Compound & Space group & Method & States at the Fermi level [per eV per atom] \\
\hline
intermetallic Zr$_4$IrZn & I422 & r2SCAN meta-GGA & 0.95 \\